Simulation summary

| Compound | Space group | Case | Method | Result |
|---|---|---|---|---|
| Ta2TiSi3C6 | P3m1 | neutral Si-on-Ta antisite (site 2 of 2), 36-atom cell | GGA-PBEsol | density of electronic states g(E) within roughly 0.4 eV on either side of the Fermi level 0.249 states/eV per atom |
| Hf5In | P4/mmm | - | r²SCAN | unit-cell parameter a 3.136 Å; lattice parameter c 13.59 Å |
| (100) CoPdNi surface | C2/m | thickness t = 5.3 Å | r²SCAN+rVV10 | net spin moment 1.08 Bohr magnetons per atom |
| CaIn2PbBr6 | R3 | neutral indium monovacancy (V_{In}) (site 1 of 2), pure-element reservoirs, 30-atom supercell | GGA-PBEsol | E_f 0.96 eV |